[PBEsol on r²SCAN geometries] ZrO2 (amorphous) contacted on both sides by TiN(001), model's 12 N atoms bonded to five Ti in the electrode in a stack (remark: atoms' shifts narrowly missed their lab check; one small model of the interface; the stack has a lower, rebuilt form): mean ΔEB(N 1s) (initial state, relative to the electrode-interior mean) = -0.38 eV, minimum initial-state N 1s binding energy minus the mean value inside the electrode = -0.49 eV, maximum initial-state ΔEB(N 1s) relative to the mean EB inside the electrode = -0.27 eV